Simulation summary

GFN1-xTB (tight binding) run on AlGa4As5 in I-4, No. 82 finished: polycrystalline shear modulus in the Voigt-Reuss-Hill approximation = 27.28 GPa, Young's modulus (Voigt–Reuss–Hill average) = 69.49 GPa, Poisson's ratio from the Hill-averaged bulk and shear moduli = 0.274, empirically estimated Vickers hardness = 4.120 GPa, longitudinal wave speed cL in a polycrystal = 4.271 km s⁻¹, speed of sound (shear waves, polycrystal) = 2.384 km s⁻¹